Calculated properties

Crystal	Space group	Case	Method	Remark	Result
CsLiI2	P4/nmm	-	hybrid DFT (HSE06)	-	lattice parameter a 5.621 Å; cell parameter along the c axis 10.74 Å; mass per unit volume 3.853 g/cm3; average nearest-neighbor distance 3.071 Å; shortest interatomic distance 2.715 Å
hexagonal Sr2Au3Ga6(10-10) surface	P-62m, hexagonal	20.3 Å film	MACE-MPA-0 (machine-learned potential)	-	γ_surf 0.71 J/m2
cubic AuBiAs	P2_13, cubic	-	DFT (r2SCAN)	-	E_f 0.00 eV/atom
monoclinic InHBr	C2/m, monoclinic	-	MVS	-	computed Eg^dir 2.273 eV
TiW6	R-3m	Sc substituting for Ti, 1 in 4	hybrid DFT (HSE06)	-	DOS near EF (about ±0.4 eV) 0.406 states/eV per atom
KLi2Sb	-	film with its surfaces parallel to the (010) planes, about 14 Å thick (on the ordered crystal's own axes), with Na for the outermost Li	DFT-PBEsol	-	conduction band minimum below the vacuum level 1.56 eV
cubic YbPdCu4	F-43m, cubic	-	r2SCAN+SOC	doubtful: the average over energy may be far from the value at the Fermi level itself, and can even change the other way	DOS near EF (about ±0.4 eV) 1.828 states/eV per atom
monoclinic Cd3Hg2Te5	Cm, monoclinic	Sb incorporated on the Te sublattice (site 2 of 5), 1 in 15	DFT (r2SCAN)	doubtful	substitution energy E_sub 1.46 eV
cubic LaYAl2	Fm-3m, cubic	neutral Y vacancy defect, 32-atom cell, from the pure elements	DFT-PBEsol	doubtful	energy of formation 2.50 eV
trigonal Zr3RuZn2(10-10) surface	P-3m1, trigonal	4.0 Å film	DFT (r2SCAN)	-	γ_surf 1.86 J/m2
β-Mn-type Mo3Al2C	-	Cd incorporated on the Al sublattice, 1 in 8	DFT (LDA)	doubtful: it includes the strain energy of another functional's geometry	substitution energy E_sub 0.91 eV
monoclinic Ba2SiSSe3	P2_1/m, monoclinic	P incorporated on the Se sublattice (site 1 of 2), 16.7% P	DFT-PBEsol	-	net magnetic moment of the simulation cell (spin only) 1 Bohr magnetons; maximum site-projected spin moment 0.328 Bohr magnetons
orthorhombic Al10Ge2O19	Cmc2_1, orthorhombic	N incorporated on the O sublattice (site 15 of 15), 1 in 38	DFT (r2SCAN)	-	net magnetic moment of the simulation cell (spin only) 1 Bohr magnetons; maximum site-projected spin moment 0.633 Bohr magnetons
hexagonal CrPdP(10-10) surface	P-62m, hexagonal	16.4 Å film	HISS	doubtful: it includes the strain energy of another functional's geometry	γ_surf 1.27 J/m2
orthorhombic beryllium silicon nitride(010) surface	-	14.4 Å film	DFT (r2SCAN)	-	γ_surf 2.61 J/m2
monoclinic Pt3Au2Cu4	C2/m, monoclinic	-	HSE12s+SOC	-	computed VBM–CBM gap 0.00 eV
tetragonal Y2SiS	I4_1/amd, tetragonal	neutral Y vacancy defect, 32-atom cell, from the pure elements	r2SCAN+SOC	doubtful: it includes the strain energy of another functional's geometry	energy of formation 5.37 eV
rhombohedral Au3In3Sn(10-11) surface	R-3, rhombohedral	13.1 Å film	MVS	doubtful	DOS near EF (about ±0.2 eV) 0.364 states/eV per atom
orthorhombic Bi2OS2	Cmc2_1, orthorhombic	Pb incorporated on the Bi sublattice (3-fold site), 1 in 12	DFT (r2SCAN)	-	substitution energy E_sub 0.68 eV
rhombohedral BaGdO2(11-20) surface	R-3m, rhombohedral	3.5 Å film	MS1	doubtful: it includes the strain energy of another functional's geometry	γ_surf 0.43 J/m2
tetragonal LaRhPdSi2	I-4m2, tetragonal	neutral Si self-interstitial, 25-atom cell, from the pure elements	PET-MAD-S 1.6 (machine-learned potential)	-	energy of formation 2.46 eV
rhombohedral Y3ScO6	R-3, rhombohedral	S incorporated on the O sublattice (site 1 of 2), 4.17% S	DFT (r2SCAN)	-	computed largest energy gap near the Fermi level 4.593 eV; computed gap between the highest occupied and lowest unoccupied levels 4.593 eV
W2Mo3S9Se	-	neutral antisite Se on the S sublattice (site 1 of 9) in a sheet, 30-atom cell	DFT-PBEsol	doubtful	ionization potential (IP) 5.63 eV
CoCu8	I4/mmm	(001) surface, 5.3 Å film	HSE12s	doubtful	DOS near EF (about ±0.2 eV) 0.334 states/eV per atom